Calculated properties

| Compound | Space group | Case | Theory | Remark | Result |
|---|---|---|---|---|---|
| 2H-MoS2 | P63/mmc | Si on S's site, in the growth that favours it most, with chemical potentials relative to the elements of -0.59 eV for Si and -1.33 eV for S | r²SCAN+rVV10 with HSE06 band edges | not checked against measurements | formation energy with Fermi level at valence band top (charge -1) 3.21 eV; formation energy with Fermi level at valence band top (charge -2) 4.34 eV; formation energy with Fermi level in mid gap 2.47 eV |
| Mo native oxide, modeled as a-MoO3 with 4.1 OH/nm² | - | inhibitor layer of (dimethylamino)trimethylsilane (bound by SiMe3(NMe2) + H* → SiC3H9* + C2H7N), 1.46 nm² supercell | r²SCAN+rVV10 | this method missed its lab check on layers' densities and losses; one patch of a glass that a learned potential made | saturation coverage (until sites run out or further molecules gain over 0.6 eV less than the first) 2.7 molecules per nm² |
| electron-induced dipolar dissociation of gaseous InFI2 into F⁻ and InI2⁺ | - | - | B2GP-PLYP-D3(BJ)//ωB97X-D3(BJ) | not checked against measurements | thermochemical threshold energy at 0 K 8.35 eV |
| rutile TiO2 with 1 In for Ti and 1 Sb for Ti in 8 formula units | - | lowest arrangement found, stress-free, space group Cm, the ideal rutile cell's axes a ≤ b | r²SCAN+rVV10 | not checked against measurements; the cell is polar, so this may be a frozen ferroelectric's response; undoped rutile TiO2 comes out much too soft; includes local shifts around the defects | ionic polarization from formal charges 12.3 μC/cm² |
| N in place of one Si atom 5.1 Å below the Si/Ti-terminated Ti5Si3(0001) surface | - | - | r²SCAN+rVV10 on rescaled rev-vdW-DF2 geometries | the same calculation in rev-vdW-DF2 missed its lab check on pure metals; the slab may have a lower magnetic state | substitution energy (N taken from gaseous NH3 minus 3/2 H2, Si returned to solid Si) 1.97 eV |
| α-quartz SiO2 | P3221 | interstitial Cu, charge +2, spin 1/2, about C1 symmetry, nucleus: O with 2 Si at 1.65 to 1.67 Å and 1 Cu at 2.26 Å, 2.26 Å from the atom with the most spin | r²SCAN on HSE06 geometries | - | net spin on the atom (in its Voronoi cell) 0.043 electrons |
| amorphous In-Zn oxide (In:Zn = 1:3) | - | O atom (bonded to 2 In and 2 Zn; 3.18 Å from the defect) at an O vacancy holding one H (charge -1; as H on metal; the missing O was bonded to 3 In and 1 Zn; nearest metals In at 1.7 Å, Zn at 2.0 Å, Zn at 2.2 Å, Zn at 2.7 Å and Zn at 3.0 Å) | HSE06 on r²SCAN geometries | such values missed their lab check; a learned potential made the glass; it may ionize in a larger cell; metals trap two of the electrons, and in HSE06 such forms are almost never as stable as charge +1 | quadrupole coupling C_Q of ¹⁷O 3.13 MHz |
| Ruddlesden-Popper-type Sr4Ti3O10 | - | (001) film at +3% biaxial strain, space group Aea2, the ideal Ruddlesden-Popper cell's axes a ≤ b | r²SCAN+rVV10 | not checked against measurements; the Ruddlesden-Popper cell can't hold tilts that may lower it | mean polar displacement of Ti along a 0.121 Å; mean polar displacement of Ti along b 0.121 Å; mean polar displacement of Ti along c 0.000 Å |
| cyclo[C(CH2)CHCHCHCH]* on Ni-terminated δ-Ni2Si(100) (b < a < c setting) | - | - | rev-vdW-DF2 | - | shortest bond from adsorbate C to surface Ni 2.01 Å; longest C-C bond length within the adsorbate 1.47 Å |
| interstitial H at the metastable form of the Σ5 (310)[001] symmetric tilt grain boundary in θ-CuAl2 | - | one solute atom per 0.91 nm² | DFT-PBEsol | not checked against measurements; a lower structure may exist | Rice-Wang change in the work of separation per solute atom (negative if embrittling) (solute at its most stable site on either fracture surface) -0.53 eV |
| Si–O bond cleavage in Si(OH)3-OGa(OH)2(H2O) (gallium silicate cluster model) by HF2⁻ in aqueous solution | - | plus 3 explicit H2O, etchant conc. 1 M, proceeding associatively on a path other than the lowest found | r²SCAN-D4/SMD//B3LYP-D4 | this method missed its lab check; the metal has fewer neighbors than in many solids, so may react far more easily than its film; the metal may hold too few waters; forms with a further bridge, which can be much lower, were left out | Gibbs energy barrier at 25 °C (largest rise from the reactants or any minimum reached first) 49.5 kJ/mol |
| the aqueous cleavage of the Si-O bond of Si(OH)3-OGa(OH)2(H2O) (a cluster model of a silicate of Ga) by OH⁻ | - | 3 further explicit waters, etchant at 1 mol/L, associative path | ωB97M-V/SMD//B3LYP-D4 | this method missed its lab check; includes the metal's uptake of water; the metal may hold too few waters; forms with a further bridge, which can be much lower, were left out | electronic energy of the reactant complex relative to the separated reactants -161.8 kJ/mol; electronic energy of the first transition state relative to the separated reactants (Si-O forms and 2 H transfers) -50.5 kJ/mol; electronic energy of the intermediate relative to the separated reactants (adduct) -114.2 kJ/mol; electronic energy of the second transition state relative to the separated reactants (Si-O breaks) -102.3 kJ/mol; electronic energy of the product complex relative to the separated reactants -140.7 kJ/mol |